DFT results

face-centered cubic Rh, Rh-vacancy-assisted migration of Rh-site Au, path: the lowest for long-range travel by r2SCAN (remark: the same calculation in PBEsol missed its lab check) -> lowest eigenvalue of the saddle-point elastic dipole tensor relative to the orientation-averaged ground state (positive for lattice expansion) -1.1 eV, intermediate principal component of the activation elastic dipole, saddle point minus orientation-averaged ground state (positive if it expands the crystal) 3.1 eV, max. principal value of the migration dipole tensor, transition state minus orientational average of the ground state (> 0 for expansion) 13.8 eV
B4 ZnO, Co interstitial migration, path: the lowest for long-range travel within one plane, charge +2 by HSE06 (remark: a rival form or path lies close; the supercell may bias an open shell's anisotropy; a doubtful electronic state; not checked against measurements) -> lowest eigenvalue of the saddle-point elastic dipole tensor relative to the orientation-averaged ground state (positive for lattice expansion) 4.1 eV, intermediate principal component of the activation elastic dipole, saddle point minus orientation-averaged ground state (positive if it expands the crystal) 6.0 eV, max. principal value of the migration dipole tensor, transition state minus orientational average of the ground state (> 0 for expansion) 10.4 eV
zircon-type HfSiO4, P interstitial migration, path: the lowest for long-range travel along one line, charge -1 by PBEsol (remark: not checked against measurements) -> lowest eigenvalue of the saddle-point elastic dipole tensor relative to the orientation-averaged ground state (positive for lattice expansion) -11.9 eV, intermediate principal component of the activation elastic dipole, saddle point minus orientation-averaged ground state (positive if it expands the crystal) -1.6 eV, max. principal value of the migration dipole tensor, transition state minus orientational average of the ground state (> 0 for expansion) 6.7 eV
rock-salt ZrN (space group Fm-3m), C migration by the vacancy mechanism, path: the lowest for long-range travel, on N's site, paired with a vacancy of N by PBEsol (remark: a rival form or path lies close; not checked against measurements) -> lowest eigenvalue of the saddle-point elastic dipole tensor relative to the orientation-averaged ground state (positive for lattice expansion) -11.5 eV, intermediate principal component of the activation elastic dipole, saddle point minus orientation-averaged ground state (positive if it expands the crystal) 7.9 eV, max. principal value of the migration dipole tensor, transition state minus orientational average of the ground state (> 0 for expansion) 26.7 eV
monoclinic HfO2, Zr interstitial migration, path: the lowest for long-range travel along one line, charge +4 by HSE06 (remark: a rival form or path lies close; not checked against measurements) -> lowest eigenvalue of the saddle-point elastic dipole tensor relative to the orientation-averaged ground state (positive for lattice expansion) -5.5 eV, intermediate principal component of the activation elastic dipole, saddle point minus orientation-averaged ground state (positive if it expands the crystal) 7.2 eV, max. principal value of the migration dipole tensor, transition state minus orientational average of the ground state (> 0 for expansion) 14.0 eV
ordered Hf0.5Zr0.5O2 (space group Pc, no. 7), Co interstitial migration, an ordered alloy, path: the lowest for long-range travel along one line, charge 0 by r2SCAN (remark: a rival form or path lies close; the supercell may bias an open shell's anisotropy; not checked against measurements) -> lowest eigenvalue of the saddle-point elastic dipole tensor relative to the orientation-averaged ground state (positive for lattice expansion) 2.4 eV, intermediate principal component of the activation elastic dipole, saddle point minus orientation-averaged ground state (positive if it expands the crystal) 7.0 eV, max. principal value of the migration dipole tensor, transition state minus orientational average of the ground state (> 0 for expansion) 12.9 eV
corundum (Al2O3), S interstitial migration, path: the lowest for long-range travel, charge -2 by PBEsol (remark: a rival form or path lies close; not checked against measurements) -> lowest eigenvalue of the saddle-point elastic dipole tensor relative to the orientation-averaged ground state (positive for lattice expansion) -9.8 eV, intermediate principal component of the activation elastic dipole, saddle point minus orientation-averaged ground state (positive if it expands the crystal) -3.9 eV, max. principal value of the migration dipole tensor, transition state minus orientational average of the ground state (> 0 for expansion) 5.6 eV
quartz (SiO2) (space group P3_221, no. 154), Cr interstitial migration, path: the lowest for long-range travel along one line, charge +2 by PBEsol (remark: the supercell may bias an open shell's anisotropy; not checked against measurements) -> lowest eigenvalue of the saddle-point elastic dipole tensor relative to the orientation-averaged ground state (positive for lattice expansion) 0.2 eV, intermediate principal component of the activation elastic dipole, saddle point minus orientation-averaged ground state (positive if it expands the crystal) 1.0 eV, max. principal value of the migration dipole tensor, transition state minus orientational average of the ground state (> 0 for expansion) 2.5 eV